At the an optimally tuned hybrid (PBE-based, with a spin-orbit correction) level, Bi4La2O9 (C2, No. 5) shows a computed lowest direct band gap minus fundamental band gap from the optimally tuned hybrid of 0.11 eV.
According to r²SCAN, CuPd6Te(331) surface (Fm-3m, No. 225) has a surface energy per unit area of 1.27 J/m2.
According to r²SCAN, MoZr5Ba24O36(111) surface (P-3, No. 147) has a surface energy per unit area of 0.76 J/m2.
At the r2SCAN+U (on a learned potential's structures, which DFT didn't relax again where its forces were small, with any size correction from that potential's own relaxations) level, Zr2CuNaF11 (P-1, No. 2) (remark: here with no correction for the supercell's size) shows an E_m (F vacancy, 3D) of 1.136 eV.